LaNi2Si2 [I4/mmm] by PBEsol -> volume 16 Å³ per atom